{"formula": "Cu4Al4Te3SeS4", "sg": "P1", "xc": "r2SCAN-L", "remark": "doubtful: it includes the strain energy of another functional's geometry", "excess enthalpy over a mechanical mixture of P-4 CuAlSeS and P-4 CuAlTeS [meV atom⁻¹]": 3.722}